Simulation summary

According to r2SCAN+SOC, a neutral platinum vacancy (site 4 of 4) in HfPt<sub>9</sub>Zn<sub>2</sub> intermetallic [P4/mmm, tetragonal] (24-atom cell, from the pure elements) (remark: doubtful: it includes the strain energy of another functional's geometry) has a defect formation enthalpy ΔH<sub>f</sub> of 1.63 eV.
According to SCAN+rVV10, a neutral Ge-on-Sn antisite in SnGe3 [R-3m] (32-atom cell, Ge-rich) (remark: doubtful: it includes the strain energy of another functional's geometry) has a defect formation enthalpy ΔH<sub>f</sub> of 0.21 eV.